Ti3CrN2 (space group Imma)
functional: SevenNet-l3i5 (machine-learned potential)
softest optical mode frequency at q = 0 (negative if unstable): -56.38 1/cm

AgIrCu2Al2 (space group Fmm2)
functional: r2SCAN
formation energy: -0.02 eV atom⁻¹

TiNbSi4 (space group C2/m), +3% biaxial strain in the (001) plane, other dimensions held
functional: MGGAC
density of states within about 0.4 eV of the Fermi energy: 0.407 states/eV per atom

Co2Al3 (space group P-3m1)
functional: EAM (force field)
cell volume per atom: 15.5 A^3/atom